DFT results

Experiment gives GaP (F-43m) a density of 4.13 g/cm³ (zincblende, 300 K) and a cohesive energy of 163 kcal/mol.
Task: estimate the DFT-r2SCAN result for GaP.
Answer: mass density 4.13 g/cm3, energy above the lowest-energy combination of other phases -459 meV per atom and cohesive energy (E_coh) 3.64 eV atom⁻¹